Computed values

Compound & Space group & Theory & Volume-normalised absorption cross-section of a small spherical particle in water over 400–700 nm [μm²/μm³] & Volume-normalised absorption cross-section of a small spherical particle in water over 700–1350 nm [μm²/μm³] \\
\hline
ScVCo & Imma & r2SCAN meta-GGA & 12 & 3.7 \\
Hf1 Mg3 Zr12 & #123 & r2SCAN meta-GGA & 15 & 4.1 \\
P1 Sn3 Y5 & #193 & r2SCAN meta-GGA & 15 & 5.6 \\
Cu4 S5 Sn2 & #166 & r2SCAN meta-GGA & 10 & 9.4 \\
Fe1 Ga1 Ir2 & #139 & r2SCAN meta-GGA & 8.6 & 4.3 \\
Hf2NbC3 & Pnma & r2SCAN meta-GGA & 11 & 12 \\
Ru2 V2 Y1 & #139 & r2SCAN meta-GGA & 9.5 & 5.3 \\
Cd1 Pt5 Sb1 & #123 & r2SCAN meta-GGA & 14 & 3.5 \\
Al5 Ir1 Sc1 & #123 & r2SCAN meta-GGA & 16 & 5.8 \\
In2 Ir1 Sn1 & #63 & r2SCAN meta-GGA & 12 & 4.1 \\
Al4 Ga1 W1 & #182 & r2SCAN meta-GGA & 6.7 & 3.2 \\
Mo1 Pt6 Ta1 & #25 & r2SCAN meta-GGA & 7.8 & 3.2 \\
Ra1 Tl3 & #194 & r2SCAN meta-GGA & 17 & 4.0 \\
Cu3 Ga2 La1 & #194 & r2SCAN meta-GGA & 21 & 5.9 \\
Hf1 In1 N1 Zr2 & #123 & r2SCAN meta-GGA & 10 & 6.0 \\
Ag1 Hf8 Pd3 & #123 & r2SCAN meta-GGA & 13 & 4.8 \\
Ag2 Pd5 Ti1 & #139 & r2SCAN meta-GGA & 11 & 3.2 \\
BaIn6Ge2 & P4/mmm & r2SCAN meta-GGA & 9.5 & 2.5 \\
As2 Ba1 Rh1 Ru1 & #119 & r2SCAN meta-GGA & 17 & 5.5 \\
Ca2Rh4Ge3Sb & P-4m2 & r2SCAN meta-GGA & 25 & 5.4 \\
Ti4Mo2Al3 & C2/m & r2SCAN meta-GGA & 12 & 4.2 \\
Ba2 Mg6 Pd1 Zn1 & #225 & r2SCAN meta-GGA & 17 & 5.6 \\
Ag2 Al1 Ga1 La4 & #166 & r2SCAN meta-GGA & 19 & 5.4 \\
Ni4 Pt1 Rh1 & #123 & r2SCAN meta-GGA & 12 & 2.8 \\